(001) tetragonal YS<sub>2</sub> surface (P4/nmm, No. 129) by r²SCAN+rVV10 → electron work function 5.50 eV
(10-17) rhombohedral V<sub>4</sub>C<sub>3</sub> surface (R-3m, No. 166) by DFT (r2SCAN) → electron work function 4.36 eV
AuIr3O8 (Cmmm), (100) surface by DFT (r2SCAN) → electron work function 6.55 eV
(11-22) hexagonal Mo<sub>2</sub>SiAs surface (P-6m2, No. 187) by DFT (r2SCAN) → electron work function 4.39 eV